MS1 run on ordered Cs1.5Rb0.5K0.5Na0.5As (No. 156) (remark: doubtful: it includes the strain energy of another functional's geometry) finished: alloy formation enthalpy from the P-6m2 parent compounds Rb4KNaAs2 and Cs4KNaAs2 = 3.178 meV/atom
r2SCAN run on ordered CsRbK0.5Na0.5As (No. 156) finished: alloy formation enthalpy from the P-6m2 parent compounds Rb4KNaAs2 and Cs4KNaAs2 = 6.590 meV/atom